[r²SCAN+U] CeAsO4 (P21/c): hydrostatic pressure coefficient of the energy gap = -4.3 meV/GPa, calculated bandgap volume deformation potential αV = 0.46 eV, calculated logarithmic volume derivative of the minimum direct bandgap = 0.37 eV, relative change in magnetic moment per unit volumetric strain, (dM/M)/(dV/V) = 0.04, bulk modulus under hydrostatic loading = 107 GPa
[r²SCAN+rVV10] SrInBi₄ (#63): average Sr Bader charge = 1.36 e, average In Bader charge = -0.02 e, average Bi Bader charge = -0.34 e
[r²SCAN+rVV10] K4TlCe3Se8 (R-3m): spin polarization of the current = -42 %
[r2SCAN] Y₈MgC₄ (#12): elastic tensor component C46 = 3.8 GPa
[r2SCAN] La₂Ni₇Ga₁₂ (#174): calculated E_gap = 0.0 eV
[r2SCAN] La₂Ir₄Ga₃Ge (#115): atomic volume = 19 Å3/atom
[r2SCAN] Hf₂RuIr (#123): imaginary dielectric function ε2 (interband only) at 3 eV = 14, imaginary dielectric function ε2 (interband only) at 5 eV = 13
[r2SCAN] Ce2Mo2C3 (C2/m): Ce 5d PDOS at EF (states/eV/Ce atom) = 0.25, Ce 4f PDOS at EF (states/eV/Ce atom) = 1.21, Mo 4d PDOS at EF (states/eV/Mo atom) = 0.55, C 2p PDOS at EF (states/eV/C atom) = 0.12
[r²SCAN+rVV10] GeTeSe (#12): Ge 4s PDOS at EF (states/eV/Ge atom) = 0.24, Ge 4p PDOS at EF (states/eV/Ge atom) = 0.12, Te 5s PDOS at EF (states/eV/Te atom) = 0.025, Te 5p PDOS at EF (states/eV/Te atom) = 0.73, Se 4p PDOS at EF (states/eV/Se atom) = 0.20
[r²SCAN shifted to the HSE06 gap] Li₂NiP₂S₆ (#149): refractive index in the long-wavelength limit = 2.34, electronic dielectric constant = 5.49, refractive index n (λ = 589 nm) = 2.46, static electronic birefringence = 0.304, birefringence at 589 nm = 0.353, constringence = 14
[r2SCAN] W₂MoAl (#40): ratio of absorption cross-section to particle volume for a small sphere suspended in water at wavelengths of 400 to 700 nm = 9.1 μm²/μm³, ratio of absorption cross-section to particle volume for a small sphere suspended in water at wavelengths of 700 to 1350 nm = 3.6 μm²/μm³
[r²SCAN+U+rVV10] Fr₂NiO₂ (#139): site-averaged Ni spin moment (incl. induced contributions) = 2 μB